DFT results

Si(111) terminated with one H per outermost Si atom, etch step (*Si)2Si(OH)2 + H2O(g) + NH3(g) → (*Si)Si(OH)3 + *SiH + NH3(g) (H2O breaking the Si-Si back bond, with NH3 as the proton's relay; once the site has reacted with 1 H2O), 1.15 nm² surface cell | r2SCAN+rVV10 | change in zero-point energy from the adsorbed state to the transition state -0.12 eV | change in zero-point energy from the separated reactants to the transition state 0.06 eV | ZPE correction to ΔE_coads of both molecules before reaction 0.18 eV | ΔZPE of reaction (separated reactants → separated products) 0.02 eV
α-quartz SiO2(0001) surface with 9.7 F atoms/nm², etch step (*O)SiF3 + HF(g) → *OH + SiF4(g) (HF breaking the last Si-O back bond; once the site has reacted with 1 HF), 1.44 nm² surface cell | r2SCAN+rVV10 | vibrational zero-point correction to ΔE‡ with respect to the pre-reaction adsorption complex -0.05 eV | vibrational zero-point correction to the saddle-point energy relative to the infinitely separated reactants 0.01 eV | ΔZPE for reactant adsorption 0.06 eV | ΔZPE of reaction (isolated reactants to isolated products) 0.07 eV